| crystal | space group | system | method | result |
|---|---|---|---|---|
| MgSc2CSn | P4/mmm | - | hybrid DFT (HSE06) | formation energy -0.69 eV per atom |
| YTiNO₂ | I2₁2₁2₁ | - | DFT-PBEsol | hole mass (harmonic mean over directions) 0.857 m_e; shear modulus (Hill average) 100.0 GPa; Young's modulus (Hill average) 257.6 GPa; Poisson's ratio (Hill average) 0.288; longitudinal speed of sound in a polycrystal 7.905 km/s; transverse speed of sound in a polycrystal 4.316 km/s |
| Pt₈NiPd | P4/m | (001)-plane biaxial strain: +1.6%, cell clamped out of plane | DFT (r2SCAN) | mean in-plane stress, positive in tension 7.660 GPa |
| RbMgRhCl₆ | P312 | - | N12-SX | computed band gap 3.73 eV |